DFT results

Sr2La6Mg4Ge4O23 in P1 by r²SCAN+U → calculated bandgap 3.41 eV
LaThNiCuSi2(01-13) slab in P3m1, no spin by DFT (r2SCAN) → γ_surf 1.35 J m⁻²